ScOCl (R3̄m), temperature: 600, doping: 21 | scattering in proportion to the density of states in r2SCAN with spin-orbit coupling | Seebeck coefficient with 10²¹ electrons per cm³ at 600 K, with scattering in proportion to the density of states: -111 μV/K | Seebeck coefficient with 10²¹ holes per cm³ at 600 K, with scattering in proportion to the density of states: 107 μV/K
Na₃AsS₄ (I4̄3m) | DFT (r2SCAN) | density: 2.59 g/cm³ | energy above competing phases: -26 meV/atom | cohesive energy: 3.16 eV/atom
BeInGaF₄ (Pnma) | an independent-particle absorption spectrum (r2SCAN, shifted to HSE06's gap) | birefringence at 589 nm: 0.342 | refractive index at 589 nm: 2.04 | theoretical height of the onset of absorption above the band gap: 0.28 eV
Na2SrCdSb2 (Pmc21), temperature: 300 | Boltzmann equation in PET-MAD, on a structure that the potential relaxed and DFT didn't | share of the lattice thermal conductivity that is tunnelling between modes at 300 K by the Boltzmann equation in a learned potential: 19 % | share of the heat-carrying phonons' scattering that is by four-phonon collisions at 300 K by the Boltzmann equation in a learned potential: 11 % | free path beyond which half of the heat is carried at 300 K by the Boltzmann equation in a learned potential: 8.5 nm
FeAsS (P2₁2₁2) | DFT (r2SCAN) | energy of formation: -0.27 eV per atom
Cu9Ga13S24 (P-4) | DFT (r2SCAN) | mean electron mass: 0.23 electron masses
Ta₂NbN₃ (P6̄2m) | DFT (r2SCAN) | energy of formation: -1.36 eV per atom
Cu2WTe4 (I-42m) | r2SCAN+rVV10 | net moment: 0.00 μB per atom